Calculated properties

At the DFT-PBEsol level, a two-dimensional (2D) nanosheet of ordered W$_{0.5}$Mo$_{0.5}$Se$_{2}$ (+1% biaxial strain in its plane) shows an ionization energy of 5.29 eV.

According to DFT-PBE, a two-dimensional (2D) nanosheet of MoSe$_{2}$ (-0.5% biaxial strain in its plane) has an ionization energy of 5.30 eV.

According to hybrid DFT (HSE06), a sheet of GeSb2Te4 (+4% uniaxial strain along a shortest lattice vector, other dimensions held) (remark: doubtful: the step to a band edge, which was taken from another method's bands, may not hold here) has an ionization energy of 4.88 eV.

At the DFT (LDA) level, a two-dimensional (2D) nanosheet of InSbSe$_{2}$Te (remark: doubtful) shows an ionization energy of 5.47 eV.

At the DFT (r2SCAN) level, a two-dimensional (2D) nanosheet of PbSnO$_{2}$ (+1.5% uniaxial strain along a shortest lattice vector, other dimensions held) (remark: doubtful) shows an ionization energy of 6.00 eV.

At the DFT-PBEsol level, a two-dimensional (2D) nanosheet of Sn$_{3}$S$_{4}$Se$_{2}$ (remark: doubtful) shows an ionization energy of 6.12 eV.

At the PBE0 level, a two-dimensional (2D) nanosheet of ordered Mg$_{0.5}$Cd$_{0.5}$Cl$_{2}$ shows an ionization energy of 9.22 eV.

According to DFT-PBE, a two-dimensional (2D) nanosheet of ordered Ge$_{0.5}$Sn$_{0.5}$Se$_{2}$ has an ionization energy of 5.82 eV.